Calculated properties

Formula	System	Functional	Remark	Initial-state In 1s binding energy relative to the average for indium in the defect-free film [eV]	In 1s BE shift (initial state only, same atom, defective minus pristine) [eV]
melt-quenched amorphous InGaZnO$_{4}$ (quench rate 3 K/ps)	In atom (neighbours O at 2.00, 2.06 and 2.23 Å; H at 1.83 Å; nearest metal Zn at 3.24 Å; 1.83 Å from the defect) at an O vacancy holding one H (charge +1; as H on metal; the missing O was bonded to 2 In and 1 Zn; nearest metals Zn at 2.1 Å, In at 2.1 Å, In at 2.1 Å, Ga at 3.0 Å and Zn at 3.5 Å)	r²SCAN	not checked against measurements; a learned potential made the glass; without the cell's charged background, about 0.2 eV higher per unit of positive charge; with the core hole its sign may differ	0.66	0.72